First-principles data

interstitial hydrogen close to the interface of SiO2 with the (1-100) face of 4H-SiC, 5.6 Å into the amorphous SiO2 from interface 2, bonded to 1 O at charge +1, bonded to 1 O at charge -1; r²SCAN (remark: one site in one model; shallow levels aren't counted; includes a wider rearrangement of the stack; its rebonding leaves an atom further out short of a bond; involves a charge that breaks a bond of the interface's own; the H stays a proton, with its electrons on the stack's own atoms; its depth differs with its charge); stable charge with the Fermi level at the VBM of 4H-SiC: 1 e; stable charge with the Fermi level at the CBM of 4H-SiC: -1 e